Al in a void of the film (site 1, with 2 Ti and 6 Si as neighbours) at a contact of amorphous Ti0.50Si0.50 on Si, wide sample 3 was studied in a tunnelling model on HSE06 with spin–orbit coupling, where its log10 of the specific contact resistivity in Ω·cm² equals -8.06.
the P-on-Ge defect in atomic layer 3 (site 4, next to 3 Ge and 1 Si atoms) of the Si0.5Ge0.5/amorphous Ti0.50(Si,Ge)0.50 junction, sample 4 was studied in a tunnelling model on r²SCAN (VASP, relaxed), where its log10 of the specific contact resistivity in Ω·cm² equals -9.37.
Within a tunnelling model on HSE06 with spin–orbit coupling, Al for Ge in plane 3 (site 4, with 1 Ti, 1 Ge and 3 Si as neighbours) at a contact of amorphous Ti0.33(Si,Ge)0.67 on Si0.5Ge0.5, sample 4 is found to have a log10 of the specific contact resistivity in Ω·cm² of -9.17.
substitutional Ga on Si site 1 (1 Ge and 3 Si neighbors) in layer 4 of the a-Ti0.33(Si,Ge)0.67/Si0.5Ge0.5 interface (sample 4) was studied in a tunnelling model on r²SCAN (VASP, unrelaxed), where its log10 of the specific contact resistivity in Ω·cm² equals -9.37.
the In-on-Si defect in atomic layer 2 (site 4, next to 4 Si atoms) of the Si/amorphous Ti0.50Si0.50 junction, sample 24 was studied in a tunnelling model on r²SCAN (VASP, relaxed), where its log10 of the specific contact resistivity in Ω·cm² equals -9.26.
Within a tunnelling model on r²SCAN (VASP, relaxed, k points: 4), the P-on-Si defect in atomic layer 3 (site 1, next to 4 Si atoms) of the Si/amorphous Ti0.33Si0.67 junction, sample 4 is found to have a log10 of the specific contact resistivity in Ω·cm² of -9.50.
Within a tunnelling model on r²SCAN (VASP, relaxed), As for Si in plane 5 (site 3, with 4 Si as neighbours) at a contact of amorphous Ti0.50Si0.50 on Si, wide sample 1 is found to have a log10 of the specific contact resistivity in Ω·cm² of -9.49.
Within a tunnelling model on HSE06 with spin–orbit coupling, B for Si in plane 4 (site 1, with 4 Si as neighbours) at a contact of amorphous Ti0.50Si0.50 on Si, sample 6 is found to have a log10 of the specific contact resistivity in Ω·cm² of -9.21.
the Sb dopant occupying Si site 2 in plane 2 of an amorphous Ti0.50Si0.50 contact to Si (2 Ti and 3 Si nearest neighbors, sample 14) was studied in a tunnelling model on r²SCAN (VASP, relaxed, spin orbit: False), where its log10 of the specific contact resistivity in Ω·cm² equals -9.30.
the Al-on-Si defect in atomic layer 4 (site 1, next to 4 Si atoms) of the Si/amorphous Mo0.33Si0.67 junction, sample 3 was studied in a tunnelling model on r²SCAN (VASP, relaxed), where its log10 of the specific contact resistivity in Ω·cm² equals -9.39.
Within a tunnelling model on r²SCAN (VASP, relaxed), silicon contacted by amorphous Ti0.50Si0.50 (wide sample 9) with S in place of Si at site 8 of plane 4 (4 neighboring Si atoms) is found to have a log10 of the specific contact resistivity in Ω·cm² of -9.43.
As for Ge in the film (site 17, with 5 Ti, 1 Ge and 3 Si as neighbours) at a contact of amorphous Ti0.50(Si,Ge)0.50 on Si0.5Ge0.5, wide sample 3 was studied in a tunnelling model on r²SCAN (VASP, unrelaxed), where its log10 of the specific contact resistivity in Ω·cm² equals -8.99.
Within a tunnelling model on HSE06 with spin–orbit coupling, the As-on-Si defect in atomic layer 2 (site 4, next to 4 Si atoms) of the Si/amorphous Mo0.33Si0.67 junction, sample 2 is found to have a log10 of the specific contact resistivity in Ω·cm² of -9.01.
substitutional Se on Ge site 5 (3 Ti, 1 Ge and 1 Si neighbors) in plane 1 of the amorphous Ti0.50(Si,Ge)0.50/Si0.5Ge0.5 contact (wide sample 3) was studied in a tunnelling model on r²SCAN (VASP, unrelaxed), where its log10 of the specific contact resistivity in Ω·cm² equals -9.08.
a-Ti0.62(Si,Ge)0.38/Si0.5Ge0.5 contact sample #3 with Si-site Sn (plane 1, site #1, neighbors 3 × Ti, 2 × Ge, 1 × Si) was studied in a tunnelling model on r²SCAN (VASP, unrelaxed), where its log10 of the specific contact resistivity in Ω·cm² equals -8.92.
S for Si in plane 5 (site 3, with 1 Ge and 3 Si as neighbours) at a contact of amorphous Ti0.50(Si,Ge)0.50 on Si0.5Ge0.5, wide sample 3 was studied in a tunnelling model on r²SCAN (VASP, unrelaxed), where its log10 of the specific contact resistivity in Ω·cm² equals -9.37.
In for Si in plane 4 (site 1, with 4 Si as neighbours) at a contact of amorphous Pt0.50Si0.50 on Si, sample 1 was studied in a tunnelling model on r²SCAN (VASP, relaxed), where its log10 of the specific contact resistivity in Ω·cm² equals -9.36.
Within a tunnelling model on r²SCAN (VASP, relaxed, force limit: 0.01), the B-on-Si defect in atomic layer 3 (site 3, next to 4 Si atoms) of the Si/amorphous Zr0.50Si0.50 junction, sample 1 is found to have a log10 of the specific contact resistivity in Ω·cm² of -9.32.
Within a tunnelling model on HSE06 with spin–orbit coupling, a-Ti0.33(Si,Ge)0.67/Si0.5Ge0.5 contact sample #4 with Si-site Sb (plane 1, site #2, neighbors 2 × Ti, 2 × Ge, 2 × Si) is found to have a log10 of the specific contact resistivity in Ω·cm² of -9.10.
Ga for Si in plane 2 (site 4, with 1 Ti and 4 Si as neighbours) at a contact of amorphous Ti0.50Si0.50 on Si, sample 15 was studied in a tunnelling model on r²SCAN (our DFT code, on VASP's structure), where its log10 of the specific contact resistivity in Ω·cm² equals -9.16.
Within a tunnelling model on HSE06 with spin–orbit coupling, the B-for-Ge substitution at site 3 in plane 1 of the a-Ti0.33(Si,Ge)0.67-on-Si0.5Ge0.5 contact (coordination 1 Ti + 2 Ge + 1 Si, sample 2) is found to have a log10 of the specific contact resistivity in Ω·cm² of -8.81.
the In dopant occupying Si site 4 in plane 2 of an amorphous Hf0.50Si0.50 contact to Si (1 Hf and 4 Si nearest neighbors, sample 4) was studied in a tunnelling model on HSE06 with spin–orbit coupling, where its log10 of the specific contact resistivity in Ω·cm² equals -8.53.
Within a tunnelling model on r²SCAN (our DFT code, on VASP's structure), Se for Si in plane 2 (site 2, with 4 Si as neighbours) at a contact of amorphous Ni0.50Si0.50 on Si, sample 4 is found to have a log10 of the specific contact resistivity in Ω·cm² of -9.33.
substitutional In on Ge site 7 (3 Ti, 2 Ge and 1 Si neighbors) in plane 1 of the amorphous Ti0.50(Si,Ge)0.50/Si0.5Ge0.5 contact (wide sample 3) was studied in a tunnelling model on r²SCAN (VASP, unrelaxed), where its log10 of the specific contact resistivity in Ω·cm² equals -9.08.